First-principles data

formula & symmetry & case & method & result \\
\hline
InMnGaCl6 & P312 & spins alternating (0001) planes & PBEsol & highest spin moment of any atom 4.277 Bohr magnetons; energy relative to the FM-initialized state -1.20 meV per Mn atom \\
Zn$_2$GaFe$_3$ & No. 123 & - & PBEsol & highest spin moment of any atom 2.239 Bohr magnetons; μ$_{orb}$ of the most magnetic element 0.073 Bohr magnetons \\